{"compound": "B4 zinc monoxide", "system": "copper dopant on a zinc site paired with a tin dopant on a zinc site (Cu(Zn)–Sn(Zn)), charge +2, spin 1/2, about C1 symmetry, nucleus: Zn with 4 O at 1.93 to 2.06 Å, 3.32 Å from the atom with the most spin", "method": "HSE06 hybrid DFT", "remark": "the isotropic part lacks core polarization", "isotropic hyperfine coupling constant of ⁶⁷Zn [MHz]": -1.69, "axial component (A∥ − A_iso)/2 of the ⁶⁷Zn hyperfine tensor [MHz]": 0.30}